Computed values

[DFT (LDA)] antiparallel bilayer of GaSe-type AlS sliding from AbbA BaaB to AbbA CbbC stacking, sites lettered from the bottom, anions in capitals (remark: not checked against measurements): unit-cell parameter frozen at the single-layer value = 3.513 Å, sliding barrier height leaving AbbA BaaB stacking = 13.11 meV per unit cell, sliding barrier per area (out of AbbA BaaB stacking) = 1.227 meV/Å², barrier to interlayer sliding starting from AbbA CbbC stacking = 8.00 meV per unit cell, peak interlayer shear stress (out of AbbA BaaB stacking) = 275 MPa
[r2SCAN+rVV10] AbA–BcB–AbA–CaC–BcB–CaC-stacked 6-layer MoS2 slab, sites lettered from the bottom, anions in capitals: unit-cell parameter frozen at the single-layer value = 3.171 Å, electrostatic potential of the top vacuum region relative to the bottom one = 58.6 mV, out-of-plane dipole moment per unit area P_2D (positive upward) = 0.519 pC/m
[rev-vdW-DF2] 4-layer GaS with AbbA CaaC AbbA BccB stacking, sites lettered from the bottom, anions in capitals (remark: not checked against measurements): unit-cell parameter frozen at the single-layer value = 3.600 Å, electrostatic potential of the top vacuum region relative to the bottom one = -16.0 mV, out-of-plane dipole moment per unit area P_2D (positive upward) = -0.142 pC/m
[r2SCAN+rVV10] a 4-layer stack of WSi2N4 in AbBcBbA BcCaCcB CaAbAaC BcCaCcB stacking, sites lettered from the bottom, anions in capitals: unit-cell parameter frozen at the single-layer value = 2.895 Å
[DFT (LDA)] a parallel bilayer of MgCl2 on GaS sliding from AbbA BcA to AbbA CaB stacking, sites lettered from the bottom, anions in capitals, strained to a common lattice (remark: not checked against measurements): lattice constant a = 3.541 Å, change in the electrostatic potential jump, upper minus lower vacuum = 0.9 mV, 2D ferroelectric polarization (half the magnitude of the out-of-plane dipole change per area on switching) = 0.004 pC/m, sliding energy barrier out of the AbbA BcA stacking = 10.12 meV per unit cell, sliding barrier per area (out of AbbA BcA stacking) = 0.932 meV/Å², Eb for sliding from AbbA CaB stacking = 9.33 meV per unit cell
[r2SCAN+rVV10] bilayer of GaSe-type Ga2SSe (Se-Ga-Ga-S from the bottom) on HfS2 sliding from AbC AbbA to AbC BccB stacking, sites lettered from the bottom, anions in capitals, strained to a common lattice (remark: not checked against measurements): lattice constant a = 3.646 Å, biaxial strain in the HfS2 layer = 0.52 %, biaxial strain of the GaSe-type Ga2SSe (Se-Ga-Ga-S from the bottom) layer = -0.50 %, magnitude of the electrostatic potential step across a lone GaSe-type Ga2SSe layer on this lattice = 0.215 V, change in the electrostatic potential jump, upper minus lower vacuum = -18.9 mV, 2D ferroelectric polarization (half the magnitude of the out-of-plane dipole change per area on switching) = 0.084 pC/m
[r2SCAN+rVV10] a bilayer of GaSe-type In2SSe (S-In-In-Se from the bottom) on InSe sliding from AbbA BaaB to AbbA CbbC stacking, sites lettered from the bottom, anions in capitals, strained to a common lattice (remark: not checked against measurements): lattice constant a = 3.966 Å, biaxial strain in the InSe layer = -0.97 %, biaxial strain of the GaSe-type In2SSe (S-In-In-Se from the bottom) layer = 0.93 %, magnitude of the electrostatic potential step across a lone GaSe-type In2SSe layer on this lattice = 0.169 V, change in the electrostatic potential jump, upper minus lower vacuum = 24.3 mV, 2D ferroelectric polarization (half the magnitude of the out-of-plane dipole change per area on switching) = 0.108 pC/m
[r2SCAN+rVV10] antiparallel MgBr2 (top)/ZrSe2 (bottom) bilayer during a lateral shift from AbC AcB to AbC BaC stacking, sites lettered from the bottom, anions in capitals, strained to a common lattice (remark: not checked against measurements): lattice constant a = 3.802 Å, biaxial strain in the ZrSe2 layer = 0.28 %, biaxial strain in the MgBr2 layer = -0.48 %, change in the electrostatic potential jump, upper minus lower vacuum = -40.3 mV, 2D ferroelectric polarization (half the magnitude of the out-of-plane dipole change per area on switching) = 0.178 pC/m, interlayer binding energy per area in AbC AcB stacking = 13.52 meV/Å^2
[optB86b-vdW] bilayer of SnSSe (S-Sn-Se from the bottom) on SnSSe (Se-Sn-S from the bottom) sliding from AcB CaB to AcB AbC stacking, sites lettered from the bottom, anions in capitals (remark: not checked against measurements): unit-cell parameter frozen at the single-layer value = 3.751 Å, change in the electrostatic potential jump, upper minus lower vacuum = 69.3 mV, 2D ferroelectric polarization (half the magnitude of the out-of-plane dipole change per area on switching) = 0.307 pC/m, single-layer 2D elastic constant C11 = 67.7 N/m, single-layer 2D elastic constant C12 = 16.4 N/m
[optB86b-vdW] antiparallel CdI2-type bilayer of PbBr2 shearing from AbC AcB into AbC BaC stacking, sites lettered from the bottom, anions in capitals (remark: not checked against measurements): unit-cell parameter frozen at the single-layer value = 4.352 Å, change in the electrostatic potential jump, upper minus lower vacuum = 45.7 mV, 2D ferroelectric polarization (half the magnitude of the out-of-plane dipole change per area on switching) = 0.202 pC/m, single-layer 2D elastic constant C11 = 15.6 N/m, single-layer 2D elastic constant C12 = 4.3 N/m
[r2SCAN+rVV10] bilayer of GaSe-type GaInSe2 (Se-Ga-In-Se from the bottom) on SnSe2 sliding from AbC AbbA to AbC BccB stacking, sites lettered from the bottom, anions in capitals, strained to a common lattice (remark: not checked against measurements): lattice constant a = 3.844 Å, biaxial strain in the SnSe2 layer = 0.74 %, biaxial strain of the GaSe-type GaInSe2 (Se-Ga-In-Se from the bottom) layer = -0.74 %, magnitude of the electrostatic potential step across a lone GaSe-type GaInSe2 layer on this lattice = 0.282 V, change in the electrostatic potential jump, upper minus lower vacuum = 16.0 mV, 2D ferroelectric polarization (half the magnitude of the out-of-plane dipole change per area on switching) = 0.071 pC/m
[DFT (LDA)] 1L Ga2Se2Te (α-In2Se3 prototype, bottom→top Se-Ga-Se-Ga-Te), relaxed from a polar start, fourfold metal below and sixfold above (remark: not checked against measurements): lattice constant a = 3.850 Å
[DFT-PBEsol] monolayer AgAlP2S6 in the CuInP2S6 structure, relaxed from a polar start, dipole pointing up (remark: not checked against measurements; it has no polar well): lattice constant a = 5.975 Å, separation of the two outermost atomic planes = 3.23 Å, vacuum-to-vacuum electrostatic potential step (top minus bottom) = 0.000 V
[DFT-r2SCAN] monolayer CuBiP2Se6 in the CuInP2S6 structure, relaxed from a polar start, dipole pointing up (remark: not checked against measurements): lattice constant a = 6.597 Å, separation of the two outermost atomic planes = 3.59 Å, out-of-plane dipole moment per unit area P_2D (positive upward) = 2.43 pC/m, vacuum-to-vacuum electrostatic potential step (top minus bottom) = 0.275 V
[optB86b-vdW] antiparallel bilayer CdBr2 sliding from AbC AcB to AbC BaC stacking, sites lettered from the bottom, anions in capitals (remark: not checked against measurements): unit-cell parameter frozen at the single-layer value = 3.967 Å, change in the electrostatic potential jump, upper minus lower vacuum = -5.3 mV, 2D ferroelectric polarization (half the magnitude of the out-of-plane dipole change per area on switching) = 0.023 pC/m, single-layer 2D elastic constant C11 = 29.5 N/m, single-layer 2D elastic constant C12 = 9.6 N/m
[optB86b-vdW] In2S3 bilayer of the α-In2Se3 type, fourfold side down over fourfold side up, going from AcBbA BcCaB to AcBbA CaAbC stacking by sliding, under a vertical pressure of 1 GPa, sites lettered from the bottom, anions in capitals (remark: not checked against measurements; a layer's own planes slip at some shifts, so it may keep its form only by symmetry): unit-cell parameter frozen at the single-layer value = 3.882 Å, change in the electrostatic potential jump, upper minus lower vacuum = -26.1 mV, 2D ferroelectric polarization (half the magnitude of the out-of-plane dipole change per area on switching) = 0.116 pC/m, peak shear stress between the layers = 556 MPa
[rev-vdW-DF2] bilayer of HfSSe (Se-Hf-S from the bottom) on HfSSe (S-Hf-Se from the bottom) sliding from AbC AcB to AbC BaC stacking, sites lettered from the bottom, anions in capitals (remark: not checked against measurements): unit-cell parameter frozen at the single-layer value = 3.675 Å, change in the electrostatic potential jump, upper minus lower vacuum = -169.4 mV, 2D ferroelectric polarization (half the magnitude of the out-of-plane dipole change per area on switching) = 0.750 pC/m, single-layer 2D elastic constant C11 = 77.6 N/m, single-layer 2D elastic constant C12 = 14.8 N/m
[r2SCAN+rVV10] parallel-stacked bilayer MgCl2 sliding from AbC AbC to AbC BcA, sites lettered from the bottom, anions in capitals: unit-cell parameter frozen at the single-layer value = 3.613 Å
[r2SCAN+rVV10] 6-layer stack of BN in Ab Bc Ca Ab Ca Ab stacking, sites lettered from the bottom, anions in capitals: unit-cell parameter frozen at the single-layer value = 2.498 Å, electrostatic potential of the top vacuum region relative to the bottom one = 364.8 mV, out-of-plane dipole moment per unit area P_2D (positive upward) = 3.23 pC/m
[DFT (LDA)] bilayer of GaSe-type GaInS2 (S-Ga-In-S from the bottom) on GaSe-type GaInS2 (S-In-Ga-S from the bottom) sliding from AbbA BccB to AbbA CaaC stacking, sites lettered from the bottom, anions in capitals (remark: not checked against measurements): unit-cell parameter frozen at the single-layer value = 3.660 Å, change in the electrostatic potential jump, upper minus lower vacuum = 27.1 mV, 2D ferroelectric polarization (half the magnitude of the out-of-plane dipole change per area on switching) = 0.120 pC/m, interlayer slip barrier = 18.12 meV per unit cell, sliding energy barrier per unit area = 1.561 meV/Å^2, peak shear stress between the layers = 380 MPa
[DFT (LDA)] a bilayer of WSSe (Se-W-S from the bottom) on WSSe (S-W-Se from the bottom) sliding from AbA BcB to AbA CaC stacking, under a vertical pressure of 8 GPa, sites lettered from the bottom, anions in capitals (remark: not checked against measurements): unit-cell parameter frozen at the single-layer value = 3.191 Å, change in the electrostatic potential jump, upper minus lower vacuum = 246.3 mV, 2D ferroelectric polarization (half the magnitude of the out-of-plane dipole change per area on switching) = 1.090 pC/m, interlayer slip barrier = 67.45 meV per unit cell, sliding energy barrier per unit area = 7.649 meV/Å^2, peak shear stress between the layers = 2083 MPa
[optB86b-vdW] parallel bilayer of H-WTe2 on PtS2 sliding from AbC AbA to AbC BcB stacking, sites lettered from the bottom, anions in capitals, strained to a common lattice (remark: not checked against measurements): lattice constant a = 3.535 Å, change in the electrostatic potential jump, upper minus lower vacuum = -51.7 mV, 2D ferroelectric polarization (half the magnitude of the out-of-plane dipole change per area on switching) = 0.229 pC/m